First-principles data

r2SCAN+rVV10 predicts that tetragonal WO₃ (space group P4̄2₁m) ((100) plane strained biaxially by -2.25%, remaining dimensions unchanged) (remark: doubtful: the cells may differ in a second way, such as a distortion that only some of them made, so their differences needn't come from the stated change) has an energy difference ΔE with respect to the unstrained lattice of 7.879 meV per atom.
TPSS predicts that tetragonal ordered Mg₀.₅Cd₀.₅S (space group P4̄m2) (-1.2% (001) biaxial strain) has an energy difference ΔE with respect to the unstrained lattice of 1.061 meV per atom and an average in-plane stress (tensile positive) of -0.585 GPa.
PET-MAD-S 1.6 (machine-learned potential) gives trigonal GaTaHfC (space group P3̄m1) (+1% (112̄0) biaxial strain) an energy difference ΔE with respect to the unstrained lattice of 2.927 meV per atom and an average in-plane stress (tensile positive) of 3.160 GPa.
r2SCAN+D3(BJ)-ATM+SOC predicts that AgHg2GaTe4 (space group I-42m) (+2.4% biaxial strain in the (001) plane) has an energy difference ΔE with respect to the unstrained lattice of 4.592 meV per atom and an average in-plane stress (tensile positive) of 0.930 GPa.